Computed values

formula, symmetry, theory, work function [eV]
(211)-oriented Co8B surface, No. 225, DFT-r2SCAN, 4.7